First-principles data

α-cristobalite SiO2(101) slab with single (Q3) silanols at a coverage of 4.9 nm⁻², Hf atom (in C6H15HfN2; bonded to 2 N and C, and to 2 O of the surface) of the adsorbed product of the step O-Hf(NEtMe)3* → O-Hf(NEtMe)(NMeCHMe)* + HNEtMe (earlier: Hf(NEtMe)4 binds at O-H and loses NEtMe as HNEtMe), surface concentration Γ = 0.61 nm⁻²; PBEsol ΔSCF on r²SCAN+rVV10 geometries (remark: not checked against measurements; the product may have lower forms; less sure for a transition metal in a compound); Hf 4f7/2 core-level shift with respect to Hf bound to 4 N in gas-phase TEMAH 0.76 eV
surface-hydroxylated m-HfO2(-111) (2.3 OH_t and 2.3 OH_br per nm²), surface Hf atom (bonded to 6 O; 1.5 Å below the adsorbate-free surface's top heavy atom) beside the adsorbed product of the step O-H* + (O)2Hf(C5H5)(NMe2)* → (O)3Hf(C5H5)* + HNMe2 (earlier: HfCp(NMe2)3 binds at O-H and loses NMe2 as HNMe2, then the grafted group loses NMe2 as HNMe2 to another O-H), surface concentration Γ = 0.76 nm⁻²; r²SCAN ΔSCF on r²SCAN+rVV10 geometries (remark: its lab check passed, but had no case like this; the product may have lower forms; less sure for a transition metal in a compound); ΔBE(Hf 4f7/2) vs. the substrate peak 0.40 eV; initial-state contribution to the Hf 4f7/2 core-level shift relative to the substrate peak 0.24 eV; relaxation contribution to the Hf 4f7/2 chemical shift with respect to the substrate peak 0.16 eV
bare Ru(0001), Hf atom (in C6H18HfN3; bonded to 3 N, and to 3 Ru of the surface) of the adsorbed product of the step Hf(NMe2)4 → Hf(NMe2)3* + NMe2*, coverage 0.99 per nm²; PBEsol ΔSCF on r²SCAN+rVV10 geometries (remark: not checked against measurements; the product may have lower forms; less sure for a transition metal in a compound); core-level Hf 4f7/2 binding-energy shift (relative to Hf bonded to 4 N in gaseous Hf(NMe2)4, after adding the adsorbate-free surface's work function) -0.05 eV
NH2/NH-terminated a-Si3N4 (4.3 NH2 nm⁻², 4.3 NH nm⁻²), Hf atom (in C6H18HfN3; bonded to 3 N, and to 2 N of the surface) of the adsorbed product of the step N-H* + Hf(NMe2)4 → N-Hf(NMe2)3* + HNMe2, surface concentration Γ = 0.86 nm⁻²; PBEsol ΔSCF on r²SCAN+rVV10 geometries (remark: not checked against measurements; one small patch, and a learned potential made the glass; the surface is metastable, as it has a lower form; the product may have lower forms; less sure for a transition metal in a compound); Hf 4f7/2 binding energy shift relative to Hf bonded to 4 N in gas-phase Hf(NMe2)4 -0.49 eV
clean monoclinic ZrO2(-111) slab, Hf atom (bonded to 4 Cl, and to 2 O of the surface) of intact adsorbed HfCl4, surface concentration Γ = 0.75 nm⁻²; r²SCAN ΔSCF on r²SCAN+rVV10 geometries (remark: not checked against measurements; partly dissociated, with a bond stretched by over 18%; less sure for a transition metal in a compound); XPS chemical shift of Hf 4f7/2 vs. Hf bonded to 4 Cl in HfCl4(g) -2.17 eV; initial-state contribution to the hafnium 4f7/2 chemical shift from hafnium with 4 bonded chlorine neighbours in HfCl4 vapour -0.86 eV; electronic relaxation part of the hafnium 4f7/2 XPS shift, referenced to Hf attached to 4 Cl in HfCl4 vapour -1.31 eV